DFT results

crystal & symmetry & theory & result \\
\hline
K2BC3N3 & Fdd2 & DFT (r2SCAN) & average Bader charge of K 0.87 e; average Bader charge of B 1.73 e; average Bader charge of C 0.32 e; average Bader charge of N -1.48 e \\
LaNbRuGe₂ & No. 119 & DFT (r2SCAN) & size of the Nb NMR quadrupolar coupling C_Q 20.0 MHz; highest nuclear quadrupole resonance frequency of niobium 3.34 MHz; electric field gradient V_zz at Ru 6.68 ×10²¹ V/m²; η of the EFG at Ru 0.00; size of the Ru NMR quadrupolar coupling C_Q 74.3 MHz; highest nuclear quadrupole resonance frequency of ruthenium 22.3 MHz \\
VFePd₆ & No. 123 & DFT (r2SCAN) & absorption cross section per particle volume (C_abs/V) for a small sphere immersed in water, 400 to 700 nm 10 μm²/μm³; absorption cross section per particle volume (C_abs/V) for a small sphere immersed in water, 700 to 1350 nm 2.6 μm²/μm³ \\
Cs₂GeSe₃ & No. 12 & r2SCAN+rVV10 & Cs 5p orbital occupancy per atom 6.0; VBM-referenced center of mass of the occupied Cs 5p partial DOS -7.74 eV; Ge 4s orbital occupancy per atom 1.3; VBM-referenced center of mass of the occupied Ge 4s partial DOS -9.09 eV; Ge 4p orbital occupancy per atom 2.3; Se 4p orbital occupancy per atom 4.8 \\
Sr2Cu4GeAs3 & P-4m2 & DFT (r2SCAN) & average Bader charge of Sr 1.40 e; average Bader charge of Cu 0.01 e; average Bader charge of Ge -0.23 e; average Bader charge of As -0.88 e \\
Na2LiB5P2O14 & P21/m & DFT (r2SCAN) & hole effective mass along b 6.1 mₑ; m_h* (5° from a) 9.7 mₑ \\
NiPdPt₆ & No. 123 & DFT (r2SCAN) & NN Ni–Pt separation 2.70 Å; distance between nearest platinum atoms 2.70 Å; NN Pd–Pt separation 2.76 Å \\
Ba₂CrN₃ & No. 2 & DFT (r2SCAN) & non-SOC r2SCAN band gap 0.76 eV \\